Calculated properties

At the HSE level, substitutional nitrogen on the oxygen site next to substitutional carbon on the silicon site (N_O–C_Si) in alpha-quartz silicon(IV) oxide [P3₂21] (charge 0, spin 1/2, about C1 symmetry, nucleus: O with 1 C at 1.39 Å and 1 Si at 1.64 Å, 2.29 Å from the atom with the most spin) shows a ¹⁷O hyperfine coupling (Axx + Ayy + Azz)/3 of -2.71 MHz, an A_dip(¹⁷O) (A∥ = A_iso + 2A_dip) of -6.54 MHz, a ¹⁷O quadrupole coupling constant of -10.3 MHz, an EFG asymmetry (Vxx − Vyy)/Vzz of 0.20, a spin-up minus spin-down electron count in the atom's Voronoi cell of 0.032 electrons and a s-projected spin magnetization within the atom's PAW sphere of 0.001 electrons.

At the DD-PBE0 on HSE06 geometries level, substitutional phosphorus on the oxygen site (P_O) in monoclinic hafnium(IV) oxide (charge +2, spin 1/2, on the O site with 3 Hf at a mean 2.08 Å, about C1 symmetry, nucleus: O with 4 Hf at 2.04 to 2.27 Å, 2.55 Å from the atom with the most spin) (remark: this charge is never the stable one) shows a ¹⁷O hyperfine coupling (Axx + Ayy + Azz)/3 of -12.5 MHz, an A_dip(¹⁷O) (A∥ = A_iso + 2A_dip) of -3.55 MHz, a ¹⁷O quadrupole coupling constant of -1.36 MHz and a spin-up minus spin-down electron count in the atom's Voronoi cell of 0.024 electrons.